DFT results

With RPBE//r²SCAN+rVV10, we obtain for the removal of one surface atom as SiI(g) on initially bare 4H-SiC(11$\bar{2}$0) after adsorption of 7.5 I per nm² (1.07 nm² supercell) (remark: not checked against measurements; an upper bound) a removal energy (at the easiest site found, with any ligands taken from the surface) of 5.91 eV. Calculations on the removal of one surface atom as In(g) on initially bare InP(110), after adsorbing 12.2 O per nm² (1.47 nm² cell) with rev-vdW-DF2//r²SCAN+rVV10 (remark: not checked against measurements; a rebuilt layer, which a real surface needn't reach; an upper bound) yield a removal energy (at the easiest site found, with any ligands taken from the surface) of 4.32 eV. Calculations on the removal of one surface atom as TiCl4(g) on rearranged form of hydroxylated tetragonal SrTiO3(001), SrO-ended, with OH that bridge two Sr and lattice OH, after replacing 6.6 OH per nm² by Cl (1.21 nm² cell) with HSE06//r²SCAN+rVV10 (remark: not checked against measurements; a rebuilt layer, which a real surface needn't reach; an upper bound) yield a removal energy (at the easiest site found, with any ligands taken from the surface) of 7.44 eV. Calculations on the removal of one surface atom as NO(g) on O adsorbed on clean ZrN(100), coverage 1.2 nm⁻² (0.84 nm² supercell) with RPBE//r²SCAN+rVV10 (remark: not checked against measurements; a rebuilt layer, which a real surface needn't reach; an upper bound) yield a removal energy (at the easiest site found, with any ligands taken from the surface) of 6.99 eV. Calculations on the removal of one surface atom as Ti(g) on rearranged bare C54-TiSi$_{2}$(001) carrying 3.8 adsorbed S per nm² (1.57 nm² supercell) with rev-vdW-DF2//r²SCAN+rVV10 (remark: not checked against measurements; a rebuilt layer, which a real surface needn't reach; an upper bound) yield a removal energy (at the easiest site found, with any ligands taken from the surface) of 6.72 eV. Calculations on the removal of one surface atom as GeS(g) on clean p(2×2)-reconstructed Ge(100) surface with asymmetric (buckled) dimers after uptake of 6.3 S atoms/nm² (1.28 nm² supercell) with r²SCAN+rVV10 (remark: not checked against measurements; a rebuilt layer, which a real surface needn't reach; an upper bound) yield a removal energy (at the easiest site found, with any ligands taken from the surface) of 2.59 eV. Calculations on the removal of one surface atom as Rh(g) on N/Rh(111) with 8.0 N atoms nm⁻² adsorbed on the originally clean surface (0.75 nm² supercell) with rev-vdW-DF2//r²SCAN+rVV10 (remark: not checked against measurements; an upper bound; r2SCAN+rVV10's magnetism here may be an artefact) yield a removal energy (at the easiest site found, with any ligands taken from the surface) of 7.16 eV. With rev-vdW-DF2//r²SCAN+rVV10, we obtain for the removal of one surface atom as CBr(g) on diamond(100)-(2×1), with one H on each dimer atom, after replacing 7.9 H per nm² by Br (1.01 nm² supercell) (remark: not checked against measurements; an upper bound) a removal energy (at the easiest site found, with any ligands taken from the surface) of 8.95 eV.